First-principles data

GeSi11 (P3m1) | DFT-LDA | electron effective mass 0.26 electron masses
ZrCoH₃ (zirconium cobalt hydride) (Cmcm, orthorhombic), applied [001]–[010] shear of +3.38% | DFT (PBE) | magnetic moment 0.15 μB per atom